First-principles data

## m-HfO2, Sn(Hf)-Y(Hf) pair
hybrid DFT (HSE06) results
spin magnetic moment in the +1 charge state: 2 μB
spin magnetic moment in the 0 charge state: 1 μB
spin magnetic moment in the -1 charge state: 0 μB
spin magnetic moment in the -3 charge state: 0 μB

## zinc-blende GaAs [F-43m, #216], Be(Ga)-Va(Ga) pair
hybrid DFT (HSE06) results
remark: Be_Ga–v_Ga can rearrange into a lower defect; another spin is within 0.1 eV
spin magnetic moment in the -1 charge state: 3 μB

## quartz (SiO2) [P3221, #154], P(Si)-Va(O) pair
hybrid DFT (HSE06) results
remark: the host may rearrange around P_Si–v_O(+2)
spin magnetic moment in the +2 charge state: 1 μB

## C [Fd-3m], Si on C's site next to interstitial C
hybrid DFT (HSE06) results
spin magnetic moment in the +1 charge state: 1 μB
spin magnetic moment in the 0 charge state: 0 μB
spin magnetic moment in the -2 charge state: 0 μB